Calculated properties

When ThGe2 (#63) is calculated with DFT (r2SCAN), the second-largest principal plasma energy ħω_p as a fraction of the largest is 0.89, the solar-weighted absorptance of a planar surface is 43 %, the visible light transmission (VLT) at 10 nm film thickness is 24.7 %, the plasmonic quality factor −ε1/ε2 at 555 nm is 0.00, the optical reflectance for 555 nm light is 52 % and the reflectivity difference ΔR between polarisations at λ = 555 nm is 12 points. When LaMg2Bi2 (#164) is calculated with DFT (r2SCAN), the second-largest principal plasma energy ħω_p as a fraction of the largest is 1, the solar-weighted absorptance of a planar surface is 60 %, the visible light transmission (VLT) at 10 nm film thickness is 30 %, the plasmonic quality factor −ε1/ε2 at 633 nm is 0.00, the optical reflectance for 633 nm light is 40 % and the reflectivity difference ΔR between polarisations at λ = 633 nm is 9 points. We ran r²SCAN+rVV10 on Ba4Sn2Bi5 (#10) and found that its second-largest principal plasma energy ħω_p as a fraction of the largest is 0.92, its solar-weighted absorptance of a planar surface is 48 %, its visible light transmission (VLT) at 200 nm film thickness is 0.00 %, its plasmonic quality factor −ε1/ε2 at 555 nm is 0.11, its optical reflectance for 555 nm light is 49 % and its reflectivity difference ΔR between polarisations at λ = 555 nm is 32 points. When Na13Cd3 (#38) is calculated with r²SCAN+rVV10, the second-largest principal plasma energy ħω_p as a fraction of the largest is 0.93, the solar-weighted absorptance of a planar surface is 14 %, the visible light transmission (VLT) at 10 nm film thickness is 62 %, the plasmonic quality factor −ε1/ε2 at 633 nm is 3.62, the optical reflectance for 633 nm light is 87 % and the reflectivity difference ΔR between polarisations at λ = 633 nm is 3 points.